Computed values

At the r2SCAN shifted to the HSE06 gap level, BiNbO4 (bismuth niobate) [C2/c, No. 15] shows a refractive index at 589 nm (at 23° from c) of 2.09, a refractive index at 589 nm (along b) of 2.50 and a refractive index at 589 nm (at 44° from a) of 2.51.

At the r2SCAN meta-GGA level, Co2Ni3Pt [R-3m, No. 166] shows a states at Fermi level with spin-orbit coupling of 1.01 per eV per atom and a cohesive energy with spin-orbit coupling of 4.73 eV/atom.

At the r2SCAN meta-GGA level, Nb2Co3Ir3 [Pmmm] shows a mean Bader charge (Nb) of 1.47 e, a mean Bader charge (Co) of -0.03 e and a mean Bader charge (Ir) of -0.95 e.

At the r2SCAN+U level, AgFe2F8 [C2/m] shows a field gradient Vzz (Ag) of 17.1 ×10²¹ V/m², a field gradient's asymmetry (Ag) of 0.46, a field gradient Vzz (Fe) of -3.20 ×10²¹ V/m² and a field gradient's asymmetry (Fe) of 0.32.

According to r2SCAN meta-GGA, LaNiBN [P4/nmm] has a resistivity times mean free path along worst axis of 20.0 ×10⁻¹⁶ Ω m².

According to r2SCAN+rVV10, Sn3PoSe8 [R-3m] has a computed least direct gap of 0.75 eV and a computed band gap with spin-orbit coupling of 0.33 eV.

At the r2SCAN+rVV10 level, SrInSe2 [P1, No. 1] shows a mean Bader charge (Sr) of 1.52 e, a mean Bader charge (In) of 0.79 e and a mean Bader charge (Se) of -1.15 e.

According to r2SCAN+rVV10 shifted to the HSE06 gap, Sr5Si2As6 [Pbam, No. 55] has a refractive index at long wavelengths of 3.10, an electronic permittivity of 9.59, a refractive index at 589 nm of 3.34, a birefringence at long wavelengths of 0.061, a birefringence at 589 nm of 0.027 and an onset of direct absorption at 1 per μm of 1.01 eV.